When Ga₃AlB₄N₈ (P3m1, no. 156) is calculated with vdW-DF-cx, the computed widest gap near the Fermi level is 3.069 eV and the computed gap between filled and empty levels is 3.069 eV.

We ran hybrid DFT (HSE06) on the (100) surface of SrLaGaO4 (I4mm) (5.8 Å film) and found that its electron affinity is 1.57 eV.

We ran optB88-vdW on As incorporated on the Te sublattice (next to 4 Pb and 2 Sn) in Pb₃SnSe₂Te₂ (P1, no. 1) (1/8 substitution) (remark: doubtful: it includes the strain energy of another functional's geometry) and found that its substitution energy is 1.19 eV.

We ran DFT (PBEsol) on Y₄CSeS (Imma, no. 74) and found that its density of states within about 0.4 eV of the Fermi level is 0.560 states/eV per atom and its energy of mixing from Y4CS2 and Y4CSe2 in the Cmmm structure is 13.52 meV/atom.

We ran DFT (r2SCAN) on Li₂AgAsS₄ (I4̄2m, no. 121) and found that its bulk modulus is 40 GPa.

We ran optPBE-vdW on Lu incorporated on the Ta sublattice in Ta₂GaC MAX phase (1/16 substitution) and found that its density of states within about 0.4 eV of the Fermi level is 0.368 states/eV per atom.

We ran EAM (force field) on the (112̄0) face of FePt₂Ni₂ intermetallic (R3m, no. 160) (slab thickness = 5.3 Å) and found that its surface energy is 2.51 J/m2.

When Ta substituting for Y in YVO4 (I41/amd) (1 in 6) is calculated with hybrid DFT (HSE06), the computed widest gap near the Fermi level is 2.729 eV, the computed gap between filled and empty levels is 0.688 eV, the net spin moment of the cell is 2 μB and the largest spin moment on one atom is 0.899 μB. In experiments on undoped YVO4 (I41/amd), the band gap is 3.8 eV.

When Al incorporated on the Ga sublattice (site 5 of 7) in Ga₇P₃As₃Sb (R3m, no. 160) (1/21 substitution) is calculated with hybrid DFT (HSE06), the substitution energy is -0.40 eV.

We ran DFT (r2SCAN) on the (11-20) surface of RuNi2Cu2 (R-3m) (5.1 Å film) (remark: doubtful: it includes the strain energy of another functional's geometry) and found that its surface energy is 2.34 J/m2.

We ran DFT (PBEsol) on Bi incorporated on the Si sublattice (next to 4 C) in disilicon carbide (I4̄m2, no. 119) (1/20 substitution) and found that its substitution energy is 3.94 eV.

When Ga incorporated on the Al sublattice (next to 8 Al, 2 Cu and 2 Ti) in TiAgCuAl₉ intermetallic (P4mm, no. 99) (1/36 substitution) is calculated with hybrid DFT (HSE06), the density of states within about 0.4 eV of the Fermi level is 0.321 states/eV per atom.